Simulation summary

## (0001)-oriented α-Al$_{2}$O$_{3}$ with a hydroxylated surface (15.3 bridging OH sites/nm²), band of the O-H stretch of hydrogen-bonded OH bonded to two Al (2 modes per cell) at the reacting site before the step O-H* + (O)2HfCl2* → (O)3HfCl* + HCl (earlier: HfCl4 binds at O-H and loses Cl as HCl, then the grafted group loses Cl as HCl to another O-H), cell area 1.4 nm²
PBEsol results
remark: not checked against measurements; rough, from few k-points
infrared intensity per cell, sum of the two in-plane polarizations: 930 km/mol

## a-InGaZnO$_{4}$ surface at a coverage of 6.9 OH/nm², band of the In-O stretch of OH bonded to Al and In (mixed with the bend of OH bonded to Al and In; the lower in wavenumber of 2 such; one mode per cell) at the reacting site before the step O-H* + O-AlMe2* → (O)2AlMe* + CH4 (earlier: AlMe3 monomer binds at O-H and loses Me as CH4), cell area 1.2 nm²
r2SCAN+rVV10 results
remark: not checked against measurements; one small patch, and a learned potential made the glass; noisy force constants; less sure, as it couples to atoms that were held
integrated IR absorption intensity per cell, polarised along the surface normal: 0.0 km/mol

## α-cristobalite SiO$_{2}$(101) slab bearing 4.9 single silanols (≡Si-OH) per square nanometer of surface, band of the symmetric C-H stretch of CH3 bonded to Si (3 modes per cell) at the reacting site before the step O-SiMe3* + SiH2(NEt2)2 → O-SiH2(NEt2)* + SiMe3(NEt2) (earlier: SiMe3(NMe2) binds at O-H and loses NMe2 as HNMe2), cell area 1.6 nm²
rev-vdW-DF2 results
remark: not checked against measurements
integrated IR absorption intensity per cell, polarised along the surface normal: 2.5 km/mol

## bare Si(100), with buckled dimers (p(2×2)), band of the C-H stretch of CH bonded to two C and Hf (5 modes per cell) at the reacting site after the step HfCp(NMe2)3 → Hf(C5H5)(NMe2)2* + NMe2*, 1.2 nm² cell
PBEsol results
remark: not checked against measurements; the product may have lower forms
integrated IR absorption intensity per cell, polarised along the surface normal: 6.0 km/mol